crystal	system	theory	remark	per-cell infrared absorption intensity for light polarized normal to the surface [km/mol]
hydroxylated m-HfO2(-111) with 2.3 terminal and 2.3 bridging OH groups per nm²	band of the bend of OH bonded to two Hf (the highest in wavenumber of 4 such; one mode per cell) at the reacting site after the step O-H* + SiCl4 → O-SiCl3* + HCl, in-plane cell area of 1.3 nm²	rev-vdW-DF2	not checked against measurements; the product may have lower forms	2.3
(101) surface of α-cristobalite SiO2 with 4.9 Q³ silanols/nm²	band of the antisymmetric Hf-O stretch of OH bonded to Hf (one mode per cell) at the reacting site before the step Hf-O-H* + Hf(NMe2)4 → Hf-O-Hf(NMe2)3* + HNMe2 (earlier: HfCl4 binds at O-H and loses Cl as HCl, then H2O replaces the grafted group's Cl with OH, releasing HCl (three times)), in-plane cell area of 1.6 nm²	GGA-PBEsol	not checked against measurements; less sure, as it couples to atoms that were held	1.3